First-principles data

| Crystal | Case | Method | Remark | Result |
|---|---|---|---|---|
| α-cristobalite SiO2(101) with 4.9 single silanols per nm² | reaction O-SbCl2* + Te(SiMe3)2 → O-SbCl(Te(SiMe3))* + SiMe3Cl (ligand swap with a co-reactant; following O-H* + SbCl3 → O-SbCl2* + HCl; the grafted Sb is bonded to one O of the surface), 1.63 nm² cell | RPBE//r2SCAN+rVV10 | not checked against measurements | activation barrier (from the adsorbed state) 0.95 eV; transition-state energy (relative to the separated reactants) 1.26 eV; reverse barrier (from the adsorbed products) 1.20 eV; overall barrier (largest rise from any state to a later one, desorption included) 1.26 eV |
| Ge(001) 2×1 surface without co-adsorbates | reaction SiHCl2* → SiHCl* + Cl* (decomposition of an adsorbed fragment; the group's Cl moves to a surface Ge atom that is three or more bonds from its site, and its Si atom bonds to a surface Ge atom that is two bonds from its site) at the two atoms of one dimer (Ge-SiHCl2 and Ge-H), cell cross-section 2.56 nm² parallel to the surface | HSE06-D3(BJ)//r2SCAN+rVV10 | r2SCAN+rVV10 missed its lab check on barriers; a state with two lone dangling bonds may have a lower, spin-polarized form; the reference surface relaxed to a lower form | activation barrier 1.28 eV; reverse barrier 0.61 eV |